{"compound": "reaction Al(N(CH3)2)* → Al* + N(CH3)2* on Al/Ni-terminated NiAl(110)", "method": "rev-vdW-DF2", "remark": "the saddle has no imaginary mode on a rigid slab", "Al-N distance in the transition state (breaking bond) [Å]": 4.00, "net Bader charge on the adsorbate in the transition state [e]": -0.01, "zero-point correction to the forward barrier [eV]": -0.04}